First-principles data

r2SCAN meta-GGA run on MnP-type nickel monosilicide, interstitial N (N_i) diffusion, path: the lowest for long-range travel along one line (remark: a rival form or path lies close; not checked against measurements) finished: migration volume (positive if pressure raises the barrier) = 2.5 Å³, slope of the migration barrier with tensile biaxial strain in the (001) plane = 16 meV/%, slope of the migration barrier with tensile strain under uniaxial stress along [100] = -105 meV/%